Q: What does BEEF-vdW give for a freestanding sheet of Hf₃S₄Se₄V (Pm) (1-layer slab)?
A: The magnetic moment is 0.1 μB/atom.

Task: estimate the vdW-DF3-opt2 result for a neutral Al monovacancy in AlCa₅Zn₂ (Fmmm) (32-atom supercell, referenced to the pure elements) (remark: doubtful: it includes the strain energy of another functional's geometry).
Answer: formation energy 1.1 eV

Q: What does DFT (PBEsol) give for the (11-20) surface of Sn2Ge3C (P3m1) (7.9 Å film)?
A: The density of states within about 0.2 eV of the Fermi level is 0.237 states/eV per atom.

Q: What does SG4 give for In₃Te₈Y₃Zr (R3̄m)?
A: The elastic constant C33 is 51.77 GPa, the elastic constant C44 is 30.76 GPa and the Poisson's ratio (Hill average) is 0.182.

Task: estimate the optB86b-vdW result for a neutral Au-on-Ni antisite defect in AuNi₄Sc (F4̄3m) (24-atom supercell, referenced to the pure elements) (remark: doubtful: it includes the strain energy of another functional's geometry).
Answer: formation energy 0.4 eV

Q: What does r2SCAN meta-GGA give for a sheet of MoTe2?
A: The lattice constant a is 3.561 Å and the height between the outermost atoms is 3.578 Å.

Q: What does r²SCAN-L give for the (110) facet of In₂IrRh (Fm3̄m) (6.8 Å thick) (remark: doubtful: it includes the strain energy of another functional's geometry)?
A: The surface energy is 1.1 J/m2.

Task: estimate the PBEsol+DMFT result for Cl₆MnNa₂Pb (R3).
Answer: largest lasting moment of a d shell in the paramagnet 4.871 μB and largest instantaneous moment of a d shell 4.884 μB

Q: What does r2SCAN meta-GGA give for N substituting for O in RaSrNiWO6 (F-43m) (1 in 24) (remark: not the ground state; doubtful: the moment doesn't fit the electron count, so bands are partly filled on this k-mesh)?
A: The net spin moment of the cell is 7.667 μB and the largest spin moment on one atom is 1.737 μB.

Task: estimate the r²SCAN+D3(BJ) result for a freestanding sheet of MoSe₃TaTe (Cm) (number of layers: 2).
Answer: mean distance to the nearest neighbour 2.579 Å, height between the outermost atoms 10.55 Å and mean spacing of the layers 6.706 Å

Q: What does r²SCAN+D3(BJ) give for As replacing S (site 4 of 4) in S₄Sn₃Te₄V (P3m1) (1 out of 12) (remark: doubtful: the cells may differ in a second way, such as a distortion that only some of them made, so their differences needn't come from the stated change)?
A: The density of states within about 0.4 eV of the Fermi level is 0.466 states/eV per atom, the spin polarisation near the Fermi level is 24.00 %, the net spin moment of the cell is 3.759 μB and the largest spin moment on one atom is 1.724 μB.

Q: What does HISS give for a neutral Ti monovacancy in SbTaTi (I4/mmm) (supercell size: 30 atoms)?
A: The density of states within about 0.4 eV of the Fermi level is 0.436 states/eV per atom.

Q: What does SevenNet-0 (machine-learned potential) give for AlAsCa₂Ge (P2₁/m) (remark: without LO-TO splitting)?
A: The highest zone-center phonon is 284 cm-1.

Q: What does optB88-vdW give for the (110) surface of ZrTa4C5 (I4/mmm) (9.0 Å film) (remark: doubtful: it includes the strain energy of another functional's geometry)?
A: The surface energy is 1.8 J/m2.

Task: estimate the SevenNet-0 (machine-learned potential) result for Te replacing Se (site 2 of 7) in Be₃Cd₂Se₇Zn₂ (Cm) (1 out of 21).
Answer: substitution energy 0.5 eV

Q: What does r²SCAN+rVV10 give for the (100) facet of Hg₂Mg₃Se₅ (I4̄m2) (8.5 Å thick)?
A: The electron affinity is 4.3 eV.